NiPdCl6 (R-3) by r²SCAN (remark: not the ground state) => hole effective mass (harmonic mean over directions) 2.265 m0, largest single-site spin moment (m_max) 1.509 μB
AuRbSe2 (P4/mbm) by r2SCAN+rVV10 => hole effective mass (harmonic mean over directions) 4.064 m0
PbLi2GeTe3Se (Cm) by rVV10 => hole effective mass (harmonic mean over directions) 0.499 m0
KAlS2 (C2) by vdW-DF3-opt2 (remark: doubtful) => hole effective mass (harmonic mean over directions) 2.319 m0
Cs2SI4Br2 (I4/mmm) by r²SCAN (remark: doubtful) => hole effective mass (harmonic mean over directions) 0.741 m0
Mg3HgO4 (Imm2) by PBEsol => hole effective mass (harmonic mean over directions) 1.984 m0, Hill-averaged shear modulus G_H 23.55 GPa, VRH-averaged elastic modulus E 66.37 GPa, ν (Hill average) 0.409, v_L (polycrystal) 5.244 km/s
InNaRb2Br4 (P2/m) by r²SCAN (remark: doubtful) => hole effective mass (harmonic mean over directions) 1.416 m0
MoNa2O2S2 (C2/c) by LDA (remark: doubtful) => hole effective mass (harmonic mean over directions) 1.811 m0
Ga2InSc3N6 (P3m1) by TASK => hole effective mass (harmonic mean over directions) 0.532 m0
ThLiNSe (R-3m) by r2SCAN+SOC => hole effective mass (harmonic mean over directions) 1.027 m0
Ca5Se4Te (I4/m) by MN15-L => hole effective mass (harmonic mean over directions) 0.463 m0
Ca2SrO3 (Immm) by AK13 => hole effective mass (harmonic mean over directions) 1.555 m0